Calculated properties

Task: estimate the r2SCAN result for Ba1 Bi1 Pb2 (P4/mmm, #123).
Answer: atomic volume 33.8 Å³/atom

Task: estimate the r2SCAN result for F8 Mo1 Nb1 (Cmmm, #65).
Answer: calculated energy gap 0.14 eV